[PBEsol] tetragonal magnesium germanium arsenide (I-42d, tetragonal), on the lattice of MgSiAs2: effective mass of electrons = 0.14 m_e
[LAK] monoclinic ZnSn2O3 (C2/m, monoclinic) (remark: doubtful): effective mass of electrons = 0.47 m_e
[PBE] tetragonal Al2YLaO6 (I-42m, tetragonal), -3.6% uniaxial strain along [100], other dimensions held: effective mass of electrons = 0.61 m_e
[PBEsol] rhombohedral silver chromium disulfide (R3m, rhombohedral), +1.5% uniaxial strain along [1-100], other dimensions held (remark: doubtful): effective mass of electrons = 0.69 m_e
[PBE+D3(BJ)] rhombohedral Mo2Ta2O11 (R-3m, rhombohedral): effective mass of electrons = 0.71 m_e
[WC] orthorhombic ordered Hf0.5Ti0.5NCl (Pmm2, orthorhombic) (remark: doubtful): effective mass of electrons = 0.46 m_e
[PBE] tetragonal ScMgKN2 (P-4m2, tetragonal), at 3 GPa: effective mass of electrons = 0.40 m_e
[PBE] Li2TaNbO6 (R-3), -1.5% uniaxial strain along [1-100] (remark: doubtful): effective mass of electrons = 0.63 m_e